DFT results

cubic Ga₄P in P4̄3m, #215
functional: DFT-LDA
electronic density of states near the Fermi level (within about 0.2 eV): 0.349 states/eV per atom

trigonal Ga₂AlSb₃ in P3m1, #156
functional: PBE0@PBE
calculated VBM–CBM gap: 1.60 eV